Q: What does PET-OMAD-S (machine-learned potential) give for HfNb3C4 in P-43m?
A: The bulk elastic modulus is 193 GPa.